formula, space group, system, functional, result
NbHf2TiO8, "P1, No. 1", -, PBEsol+U, density of states within about 0.4 eV of the Fermi energy 0.188 states/eV per atom; spin polarization near the Fermi level 53.23 %; maximum site-projected spin moment 0.633 μB
Cs2PbZn2S4, C2/m, "Cl substituting for S (3-fold site), 1 in 12", DFT (PBEsol), substitution energy 0.63 eV
NiPt3W, -, "thin film exposing the (010) face, about 14 Å thick (on the ordered crystal's own axes), with Au for the outermost Pt", DFT-LDA, WF 5.24 eV
Al2PdLa2, "C2/m, No. 12", "(001) facet, 9.2 Å film", HISS, density of states within about 0.2 eV of the Fermi energy 0.768 states/eV per atom